Calculated properties

r²SCAN gives Sc4TaN4 (P3m1) (remark: the magnetic order is undecided) a largest atomic moment of 0.15 μB, a magnetisation of 0.10 T, a size of the spin polarisation at Fermi level of 5 % and a lead of parallel spins over the best other order of 0.0 meV per magnetic atom.

r²SCAN predicts that GdScN2 (R-3m, no. 166) (remark: the magnetic order is undecided) has a largest atomic moment of 6.90 μB, a magnetisation of 1.53 T, a size of the spin polarisation at Fermi level of 100 % and a lead of parallel spins over the best other order of 0.8 meV per magnetic atom.

r2SCANh predicts that GdHf3Ti8O23F (P1, no. 1) (remark: the magnetic order is undecided) has a largest atomic moment of 6.85 μB, a magnetisation of 0.19 T and a lead of parallel spins over the best other order of 0.0 meV per magnetic atom.

r²SCAN gives Cu5CoAs2Se4 (P-6m2, no. 187) (remark: the magnetic order is undecided) a largest atomic moment of 2.10 μB, a magnetisation of 0.13 T and a size of the spin polarisation at Fermi level of 31 %.

r2SCAN+U gives Ba11BiCu6W6O36 (P1, no. 1) (remark: the magnetic order is undecided) a largest atomic moment of 0.64 μB, a magnetisation of 0.07 T, a size of the spin polarisation at Fermi level of 100 % and a lead of parallel spins over the best other order of 2 meV per magnetic atom.

r²SCAN gives Sr2Ru2O7 (Cmc21) a largest atomic moment of 1.30 μB, a magnetisation of 0.00 T and a lead of parallel spins over the best other order of -129 meV per magnetic atom.

r2SCAN+U gives NaLi4CuCo3Si3O12 (Pc, no. 7) a largest atomic moment of 2.52 μB, a magnetisation of 0.00 T and a lead of parallel spins over the best other order of -3 meV per magnetic atom.

r²SCAN predicts that Ti3In2Sn (P4/mmm) has a largest atomic moment of 0.88 μB, a magnetisation of 0.00 T, a size of the spin polarisation at Fermi level of 0.00 % and a lead of parallel spins over the best other order of -20 meV per magnetic atom.

r²SCAN predicts that Ta6AlBi (I4/mmm) has a largest atomic moment of 0.23 μB, a magnetisation of 0.00 T, a size of the spin polarisation at Fermi level of 0.00 % and a lead of parallel spins over the best other order of -12 meV per magnetic atom.

r²SCAN predicts that Co2Sn3 (C2/c, no. 15) has a largest atomic moment of 0.64 μB, a magnetisation of 0.00 T, a size of the spin polarisation at Fermi level of 0.00 % and a lead of parallel spins over the best other order of -9 meV per magnetic atom.

r²SCAN predicts that Ni6IrCu (P4/nmm, no. 129) has a largest atomic moment of 0.88 μB, a magnetisation of 0.67 T, a size of the spin polarisation at Fermi level of 70 % and a lead of parallel spins over the best other order of 5 meV per magnetic atom.

r²SCAN predicts that NpCoC (P4_2/mmc, no. 131) has a largest atomic moment of 3.23 μB, a magnetisation of 0.00 T, a size of the spin polarisation at Fermi level of 0.00 % and a lead of parallel spins over the best other order of -93 meV per magnetic atom.